Computed values

[r2SCAN+rVV10] non-polar orthorhombic Pbcn polymorph of HfO2 with 3.12 cat.% Sn and uncompensated vacancies on 1.56% of O sites, zero pressure, one Hf31SnO63 SQS: mean qB(Sn) = 1.47 e, mean qB(Hf) = 2.73 e, mean qB(O) = -1.37 e